First-principles data

Within HSE06, an In vacancy near the In-terminated InAs(001)/HfO₂ interface (6.7 Å into the InAs from interface 2, the lower cation-terminated (001) face of InAs against HfO2, at a site bonded to 4 As) (remark: one site in one model; one charge is only metastable; this method missed its lab check) is found to have an ε(-2/-3) − E_VBM, InAs of 0.58 eV, a depth of the (-2/-3) level below the InAs conduction band minimum of -0.34 eV, an Et − Ev (-2/-3), a-HfO₂ of 2.66 eV and a (-2/-3) charge transition level below the CBM of amorphous HfO₂ of 2.89 eV.